According to HSE06, a (010)-oriented monoclinic PbSnSSe surface (space group Cm) (12.6 Å film) has an ionization potential of 5.0 eV. According to LDA, the (10-11) surface of rhombohedral CaHfO3 (calcium hafnate) (space group R-3) (9.1 Å film) has an ionization potential of 5.5 eV. According to r²SCAN, the (100) surface of PuOF (space group P4/nmm) (7.8 Å film) has an ionization potential of 2.0 eV. According to LDA, the (010) surface of orthorhombic Cs2Se (cesium selenide) (space group Fdd2) (19.2 Å film) has an ionization potential of 2.8 eV. At the r²SCAN level, In incorporated on the Ga sublattice in a sheet of GaBNP (1 in 8) shows an ionization potential of 5.5 eV. According to mTASK, a (001)-oriented NaCl-type potassium bromide surface (16.4 Å film) has an ionization potential of 6.3 eV. As measured, KBr (Fm-3m) has an ionisation energy of 8.37 eV (photoelectric threshold). According to PBEsol, a (010)-oriented monoclinic Ba3NF3 surface (space group P2_1/m) (6.0 Å film) has an ionization potential of 3.1 eV. At the HSE06 level, a (010)-oriented triclinic ScSeS surface (space group P-1) (9.6 Å film) shows an ionization potential of 6.2 eV. At the HSEsol level, a (110)-oriented orthorhombic GaAlNAs surface (space group P222_1) (3.6 Å film) (remark: doubtful: this k-mesh is coarse for a metal) shows an ionization potential of 6.1 eV. According to r²SCAN+SOC, a (100)-oriented orthorhombic In2AlN2As surface (space group Imm2) (7.3 Å film) has an ionization potential of 5.4 eV. According to mTASK, a 2D sheet of trigonal Hf2ZrS3Se3 (space group P31m) (1 layer) (remark: doubtful) has an ionization potential of 6.3 eV. According to LDA, a 2D sheet of AgBSe2 has an ionization potential of 5.6 eV.